Calculated properties

unsupported 6-cation-layer (001) slab cleaved from ferroelectric o-Hf<sub>0.5</sub>Zr<sub>0.5</sub>O<sub>2</sub> (Pca21), polar axis c, Hf and Zr in alternating planes, 1×2 cell, with 2 OH⁻ on the positive face and 2 H⁺ on the negative face, doped with 2 In for Hf and 1 O vacancy per 53 Å² cell, dopants in the middle layers
functional: one-shot HSE06 on r²SCAN+rVV10 orbitals and geometries
remark: not checked against measurements; includes a rearrangement of a face
incorporation energy per In dopant from C-type In<sub>2</sub>O<sub>3</sub>, with monoclinic HfO<sub>2</sub> as by-product: 0.158 eV per In

isolated ZnO(0001) slab of 7 cation planes built from the P6_3mc wurtzite phase, 2×2 cell, with 2 × (OH⁻ added on the positive face and H⁺ added on the negative face), doped with 1 In for Zn and 1 N for O per 36 Å² cell, dopants in the middle layers
functional: r²SCAN on r²SCAN+rVV10 geometries
remark: not checked against measurements
solution energy (taking up bixbyite In2O3 and NH3 and giving off wurtzite ZnO and H2O): 2.347 eV per In